Formula; Space group; Theory; Theoretical density [g/cc]; Energy above the convex hull of competing phases [meV/atom]; Crystal binding energy relative to isolated atoms [eV per atom]; experimental value
Ba2SbI; R-3m; r²SCAN+rVV10; 4.81; -26; 3.85; -
MoBO3; R-3c; DFT (r2SCAN); 5.13; 56; 6.23; -
SnZnAg2S4; I-42m; r²SCAN+rVV10; 4.86; 27; 3.44; SnZnAg2S4 (pirquitasite, I-4): density 4.822 g/cm³ (calculated from X-ray cell, X-ray diffraction)
GaIrRe2Ge4; P-4n2; DFT (r2SCAN); 12.47; 124; 5.06; -